Zn-on-Hf substitutional defect near the amorphous HfO₂/amorphous InGaZn₄O₇ heterointerface, 1.0 Å deep in the a-HfO₂ layer measured from interface 2, bonded to 7 O by TASK (remark: one site in one model; includes a wider rearrangement of the stack; involves a charge at which the stack's own anions bond to each other; not converged with the cell's size; the same calculation in HSE06 missed its lab check) → (+2/0) charge transition level above the a-InGaZn₄O₇ VBM 0.39 eV
N-on-O substitutional defect near the amorphous Al₂O₃/amorphous InGaZn₄O₇ heterointerface, 2.2 Å deep in the a-InGaZn₄O₇ layer measured from interface 1, bonded to 4 Zn by HISS (remark: one site in one model; the same calculation in HSE06 missed its lab check) → (0/-1) charge transition level above the a-InGaZn₄O₇ VBM 2.32 eV